Simulation summary

r2SCAN run on monoclinic ZrO2, Ta atom occupying a Zr lattice site (Ta_Zr), q = +1 (remark: such values missed their lab check, which had only other elements) finished: Zr 3d binding-energy shift from the defect-free crystal in the initial-state approximation (average of 3 atoms 3.4 Å from the defect center) = 0.22 eV, Zr 3d binding-energy shift from the defect-free crystal in the initial-state approximation (average of 3 atoms 3.5 Å from the defect center) = 0.16 eV, Zr 3d EB(defective) − EB(pristine) in the initial-state picture for an atom 3.6 Å from the defect centre = 0.17 eV, Zr 3d EB(defective) − EB(pristine) in the initial-state picture for an atom 3.9 Å from the defect centre = 0.25 eV
r2SCAN run on HfZrO4 in Pc, monoclinic, Au atom occupying a Hf lattice site (Au_Hf), ferroelectric orthorhombic phase with alternating (001) planes of Hf and Zr, q = -3 (remark: such values missed their lab check, which had only other elements) finished: Zr 3d EB(defective) − EB(pristine) in the initial-state picture for an atom 3.3 Å from the defect centre = -0.46 eV, Zr 3d EB(defective) − EB(pristine) in the initial-state picture for an atom 3.4 Å from the defect centre = -0.57 eV, Hf 4f EB(defective) − EB(pristine) in the initial-state picture for an atom 3.4 Å from the defect centre = -0.07 eV, Hf 4f EB(defective) − EB(pristine) in the initial-state picture for an atom 3.5 Å from the defect centre = -0.56 eV, Zr 3d EB(defective) − EB(pristine) in the initial-state picture for an atom 3.6 Å from the defect centre = -0.50 eV, Zr 3d EB(defective) − EB(pristine) in the initial-state picture for an atom 3.7 Å from the defect centre = -0.71 eV